In₁₂Mg₂PSn₁₀Te₂₃ in Imm2, #44, (103) slab
functional: r²SCAN
Ead (intact H₂O, r2SCAN): -0.81 eV

AuF₂InO₂ in P2/m, #10
functional: optB86b-vdW
E_form: -1.4 eV atom⁻¹

CaO₈V₃ in C2/m, #12
functional: HSE06
calculated band gap: 2.5 eV

AsCuRb₂ in Cmcm, #63, (110) slab, slab: large
functional: the study of adsorption in HSE06 (starting from r²SCAN+rVV10's structures)
remark: at this coverage
H adsorption energy (HSE06): 0.40 eV